{"formula": "Cu3AsS4", "sg": "P-43m, no. 215", "xc": "WC", "electronic density of states near the Fermi level (within about 0.4 eV) [states/eV per atom]": 0.391}